First-principles data

Crystal & Case & Functional & Hirshfeld charge q(Bi) [e] & q$_{min}$ (Hirshfeld, one amido ligand) [e] & Maximum Hirshfeld group charge q(NH2) of an individual amido ligand [e] & net Hirshfeld spin population at the Bi site & Lowest Hirshfeld spin population of any NH2 ligand & Highest amido-group spin population (Hirshfeld) \\
\hline
gaseous Bi(NH2)3⁺ & doublet, cation of: triamidobismuth & ωB97X-D3(BJ) & 0.83 & -0.05 & 0.16 & -0.01 & -0.01 & 0.65 \\